Simulation summary

| Formula | Space group | Method | Bulk modulus [GPa] |
|---|---|---|---|
| TiNbN2 | Pmma | DFT-PBEsol | 318 |
| ordered CuGaSe1.5Te0.5 | C2 | SevenNet-l3i5 (machine-learned potential) | 58 |